DFT results

GeHfO₈SiTi in Pm by GGA-PBEsol => mean distance from Ge to its 6 nearest neighbours 1.912 Å, mean distance from Ti to its 6 nearest neighbours 1.951 Å
GeO₈PbSiSn in P2 by GGA-PBEsol => mean distance from Ge to its 6 nearest neighbours 1.948 Å, mean distance from Pb to its 6 nearest neighbours 2.151 Å